{"formula": "methyl-terminated amorphous SiO2 with residual OH (2.8 Si-CH3 and 1.4 OH per nm²), a model of SiOCH", "case": "tricarbonyl(1,3-cyclohexadiene)ruthenium adsorbed, 1.45 nm² cell", "xc": "transition-state theory on HSE06-D3(BJ)//r2SCAN+rVV10", "remark": "not checked against measurements; one patch of a glass that a learned potential made; the slab may have a lower form", "Arrhenius activation energy of molecular desorption (250 °C) [eV]": 0.63, "log10 of the rate constant of molecular desorption in s⁻¹ (150 °C)": 10.8, "log10 of the rate constant of molecular desorption in s⁻¹ (250 °C)": 12.2}
{"formula": "orthorhombic HfAl", "sg": "Cmcm", "case": "aluminum-on-hafnium antisite defect", "xc": "r2SCAN + defect scattering theory", "remark": "not checked against measurements", "residual resistivity in the dilute limit (averaged over directions) [μΩ cm per at.%]": 29.7, "residual resistivity in the dilute limit (along a) [μΩ cm per at.%]": 14.4, "residual resistivity in the dilute limit (along b) [μΩ cm per at.%]": 40.8, "residual resistivity in the dilute limit (along c) [μΩ cm per at.%]": 34.0}
{"formula": "N_O in amorphous In-Ga-Zn-O (In:Ga:Zn = 3:1:1)", "case": "at an O site originally bonded to Ga at 1.86 Å, Zn at 2.06 Å, In at 2.34 Å, In at 2.48 Å", "xc": "DD-PBE0", "remark": "a learned potential made the glass; not checked against measurements, and a related check on crystals missed; one site in one model", "transition level below conduction band (+1/-1) [eV]": 0.64, "transition level above valence band (+1/-1) [eV]": 2.44}
{"formula": "HfSiO4 (amorphous)", "case": "one N2 molecule, at one cell's bottleneck, centred 1.55 Å from the nearest atom of the undisturbed glass, closest contact N to O 2.42 Å", "xc": "r2SCAN on r2SCAN+rVV10 geometries", "remark": "not checked against measurements; a learned potential made the glass; bonds of the glass change; what the saddle joins is unconfirmed; the top is approximate, as no saddle converged", "barrier to permeation (highest point of the easiest path through the glass, relative to the free gas) [eV]": 2.18, "barrier to diffusion (highest point of the easiest path through the glass, relative to the lowest site) [eV]": 1.91}